We ran r2SCAN+U on CoMnFeOsO6 (R3) and found that its ρ_calc is 7.12 g/cm³ and its formation energy ΔEcp relative to the most competing phases is 46 meV per atom.

We ran r2SCAN meta-GGA on tetragonal Cu2CrSnS4 (I-42m, tetragonal) and found that its mean atomic volume is 20.1 A^3/atom.

We ran r2SCAN meta-GGA on the (010) facet of orthorhombic Th2Ru3Os2B4 (Fmmm, orthorhombic) and found that its E_surf is 1.98 J/m².

When tetragonal LaIrPH (P4/nmm, tetragonal) is calculated with r2SCAN meta-GGA, the mean atomic volume is 16.4 A^3/atom.

When CuCr2O4 (I41/amd) is measured, the density is 5.4 g/cm³ (tetragonal spinel). When tetragonal spinel cupric chromite is calculated with r2SCAN meta-GGA, the ρ_calc is 5.47 g/cm³, the formation energy ΔEcp relative to the most competing phases is 6 meV per atom and the cohesive energy is 5.13 eV/atom.

When β-lithium orthophosphate (Pmn21, orthorhombic) is calculated with G₀W₀@r2SCAN, the computed Eg,dir − Eg (G0W0, no excitonic effects) is 0.12 eV.

When monoclinic Tl2Pb3Se4 (C2/m, monoclinic) is calculated with r2SCAN+rVV10, the E_form is -0.55 eV/atom.

We ran r2SCAN+D4 on triclinic (SO2)(SF3)(SO3F) (P1, triclinic) and found that its total magnetic moment per atom is 0.00 μB per atom.

When cubic MgMnNi2 (Fm-3m, cubic) is calculated with DFT (PBE), the E_form is -0.09 eV/atom.

We ran HSE06 hybrid DFT on tetragonal RbCd4As3 (P4/mmm, tetragonal) and found that its computed band gap is 0.62 eV.

When tetragonal Cs2K4SbP (P4/mmm, tetragonal) is calculated with r2SCAN+rVV10, the E_form is -0.47 eV/atom.

When hexagonal YMgPt2 (P63/mmc, hexagonal) is calculated with r2SCAN meta-GGA, the ρ_calc is 10.78 g/cm³, the formation energy ΔEcp relative to the most competing phases is 18 meV per atom, the cohesive energy is 5.41 eV/atom and the density of states at the Fermi level is 0.38 per eV per atom.

When tetragonal Ti2RhSi2 (P4/mbm, tetragonal) is calculated with r2SCAN meta-GGA, the total magnetic moment per atom is 0.00 μB per atom.

When tetragonal ThScSi (I4/mmm, tetragonal) is calculated with r2SCAN meta-GGA, the total magnetic moment per atom is 0.22 μB per atom.

We ran r2SCAN meta-GGA on rhombohedral Ce3Pt2 (R-3, rhombohedral) and found that its total magnetic moment per atom is 0.75 μB per atom.

We ran DFT (PBE) on hexagonal BaAlSi (P-6m2, hexagonal) and found that its ρ_calc is 3.83 g/cm³, its formation energy ΔEcp relative to the most competing phases is -29 meV per atom, its cohesive energy is 3.69 eV/atom and its density of states at the Fermi level is 0.53 per eV per atom.